Compound & Symmetry & Method & Volume [Å³ per atom] \\
\hline
monoclinic Ni$_3$AgAs$_3$ & P2/m & r2SCAN+rVV10 & 14.6 \\
tetragonal Ag$_2$AuF$_6$ & P4$_2$/m & r2SCAN meta-GGA & 17.0 \\